compound & system & method & remark & quadrupole coupling C_Q of ¹⁷O [MHz] \\
\hline
amorphous InGaZnO4 of low density (5.24 g/cm³) & O atom (bonded to 1 In, 1 Ga and 1 Zn; 3.29 Å from the defect) at an O vacancy holding two H (charge 0; as two H on metals; the missing O was bonded to 2 In and 1 Ga; nearest metals Ga at 1.8 Å, In at 2.3 Å, In at 2.4 Å, Ga at 3.2 Å and Ga at 3.4 Å) & LAK on r²SCAN geometries & such values missed their lab check; a learned potential made the glass & 4.08 \\